{"compound": "CaMo2O5", "space_group": "P21/m, No. 11", "system": "biaxial ε∥ = +1.5%, (100) plane", "method": "PBEsol+DMFT", "largest persistent d-electron local moment in the paramagnet [Bohr magnetons]": 0.173, "largest instantaneous d-shell magnetic moment [Bohr magnetons]": 1.610, "quasiparticle mass enhancement": 1.127}
{"compound": "RbCaAuS2", "space_group": "Cmme, No. 67", "method": "r²SCAN+SOC", "electron band mass [m₀]": 0.62}
{"compound": "Ga4S4TeSe", "space_group": "Imm2", "system": "on the lattice of Al4S4TeSe", "method": "DFT-PBEsol", "lowest zone-centre optic mode frequency (negative when imaginary) [1/cm]": 50.48, "⟨ε∞⟩": 6.271, "isotropically averaged refractive index n(λ → ∞)": 2.504}
{"compound": "Sr2IrZn", "space_group": "Amm2, No. 38", "method": "DFT-PBEsol", "ρ(300 K) [μΩ·cm]": 23}
{"compound": "SrAl", "space_group": "R-3m, No. 166", "method": "BEEF-vdW", "atomic volume [A^3/atom]": 37}
{"compound": "Pb3SeTe2", "space_group": "Immm, No. 71", "system": "biaxial ε∥ = +1%, (001) plane", "method": "GFN1-xTB (tight binding)", "atomic volume [A^3/atom]": 29}
{"compound": "ScTaO4", "space_group": "I-4m2, No. 119", "system": "uniaxial strain ∥ [001]: -2.25%", "method": "DFT-r2SCAN", "atomic volume [A^3/atom]": 13}
{"compound": "ordered Si0.5Sn0.5", "space_group": "P3m1, No. 156", "system": "biaxial ε∥ = +2.4%, (10-10) plane", "method": "SevenNet-0 (machine-learned potential)", "total energy per atom referenced to zero strain [meV atom⁻¹]": 5.330, "⟨σ∥⟩ (tension positive) [GPa]": 1.362}
{"compound": "HfZrSb", "space_group": "C2/c, No. 15", "method": "optPBE-vdW", "calculated Eg [eV]": 0.0}
{"compound": "InGa3P2Bi2", "space_group": "Pm, No. 6", "method": "DFT-PBEsol", "density of electronic states g(E) within roughly 0.2 eV on either side of the Fermi level [states/eV per atom]": 0.171}
{"compound": "TiMnRhSi", "space_group": "F-43m, No. 216", "method": "PET-OMat-S (machine-learned potential)", "polycrystalline longitudinal sound velocity [km s⁻¹]": 6.913, "vt (polycrystal) [km s⁻¹]": 3.949, "Debye temperature (elastic) [K]": 558.3}
{"compound": "YNi2Ga4", "space_group": "I4/mmm, No. 139", "method": "HISS", "calculated Eg [eV]": 0.0}
{"compound": "La3Y3InGa2Ge3", "space_group": "C2, No. 5", "system": "(001)-plane biaxial strain: +3%, cell clamped out of plane", "method": "DFT-r2SCAN", "density of electronic states g(E) within roughly 0.4 eV on either side of the Fermi level [states/eV per atom]": 0.699, "total energy per atom referenced to zero strain [meV atom⁻¹]": 22.32, "⟨σ∥⟩ (tension positive) [GPa]": 4.182}
{"compound": "Ru2AlP", "space_group": "P4/mmm, No. 123", "method": "SCAN", "density of electronic states g(E) within roughly 0.2 eV on either side of the Fermi level [states/eV per atom]": 0.161, "average vF [10⁵ m/s]": 8.226}
{"compound": "WRu5", "space_group": "P-62m, No. 189", "method": "PBEsol+DMFT", "largest persistent d-electron local moment in the paramagnet [Bohr magnetons]": 0.107, "largest instantaneous d-shell magnetic moment [Bohr magnetons]": 1.567, "quasiparticle mass enhancement": 1.152}
{"compound": "Sr3CaRu4P4", "space_group": "I4mm, No. 107", "method": "PET-OMat-S (machine-learned potential)", "E_form [eV per atom]": -0.8}